DFT results

Within DFT-PBE, Si2GeO6 in C2 (remark: doubtful: it includes the strain energy of another functional's geometry) is found to have an excess enthalpy over a mechanical mixture of P3221 SiO2 and P3221 GeO2 of 12.38 meV/atom.